First-principles data

Sb on Ge's site in K3Ge(OH)S3·H2O (space group P-1) was studied in DD-RSH-CAM, where its (+1/−1) transition level above the valence band equals 3.66 eV and its (+1/−1) transition level below the conduction band equals 2.19 eV. Within DFT-r2SCAN, the (111) ScHfGe2 surface (space group No. 38) (Ge termination above Hf) is found to have a work function φ of 4.15 eV.